{"compound": "AgAl3Sb2Te2", "space_group": "P-4m2", "method": "r2SCAN", "hole effective mass mh* harmonically averaged over directions [m_0]": 0.280}
{"compound": "BaSnF4 (barium tetrafluorostannate)", "space_group": "Amm2", "method": "RPA@r²SCAN", "ΔHf [eV atom⁻¹]": -3.17}
{"compound": "Mn2FeGa", "space_group": "P4/mmm", "method": "PBEsol", "longitudinal acoustic velocity (polycrystalline average) [km/s]": 5.916, "polycrystalline shear wave velocity [km/s]": 3.089, "elastic-constant Debye temperature TD [K]": 454.7}
{"compound": "MgAg2GeO4", "space_group": "I-4", "method": "r2SCAN", "average electron effective mass [m_0]": 0.30}
{"compound": "ordered Ba0.5Sr0.5", "space_group": "P-6m2", "method": "r2SCAN", "resistivity–mean free path product in the basal plane [10⁻¹⁶ Ω m²]": 44.10, "ρ0λ along c [10⁻¹⁶ Ω m²]": 28.60}
{"compound": "NbWCr2", "space_group": "Fm-3m", "method": "r2SCAN", "average DOS within approximately ±0.2 eV of the Fermi level [states/eV per atom]": 0.625, "average vF [10⁵ m/s]": 5.060, "GH [GPa]": 102.2, "aggregate Young's modulus Y (VRH) [GPa]": 271.0, "C11 [GPa]": 472.0, "C12 [GPa]": 154.7}
{"compound": "BiScSb2S6", "space_group": "R3m", "method": "HSE06+D3(BJ)", "calculated minimum vertical band gap [eV]": 1.122, "hole effective mass mh* harmonically averaged over directions [m_0]": 0.672}
{"compound": "ordered Sn0.25Si0.75", "space_group": "P3m1", "method": "HISS+SOC", "mean atomic volume [Å^3/atom]": 23.1}